DFT results

crystal  symmetry  system  functional  remark  result  experiment
ordered In0.5Ga0.5P  Cmmm  -  r2SCANh  -  calculated band-gap energy 1.96 eV  In0.5Ga0.5P (alloy, F-43m): band gap = 1.98 eV
YbAu2  I4/mmm  (110) surface, 7.8 Å film  HSE06  doubtful  DOS near E_F (about ±0.2 eV) 0.273 states/eV per atom  -
La2Pt2Mg  P4/mbm  -  PBEsol  -  DOS near E_F (about ±0.4 eV) 0.702 states/eV per atom  -
ZnInNO  Pmc21  (010) surface, 17.4 Å film  r2SCAN  -  EA 5.27 eV  -
half-Heusler TiPdGe  -  neutral Ti-on-Ge antisite (TiGe), 24-atom host supercell, chemical potentials taken from the elemental phases  r2SCAN+D3(BJ)-ATM  -  formation energy E_f 3.03 eV  -
LaCuCdAs2  P3m1  -  r2SCAN-L  -  calculated widest band gap in the vicinity of the Fermi level 0.303 eV; calculated ε(lowest unoccupied) − ε(highest occupied) 0.303 eV  -
alpha-gadolinium sesquisulfide(001)  -  film thickness 22.6 Å  HSE06  -  calculated band-gap energy 1.36 eV  bulk Gd2S3 (phase not stated): band gap = 2.55 eV
CaSc2MoO6  R3  neutral Sc-on-Mo antisite (ScMo), 40-atom host supercell, chemical potentials taken from the elemental phases  LDA  doubtful: it includes the strain energy of another functional's geometry  formation energy E_f -5.84 eV  -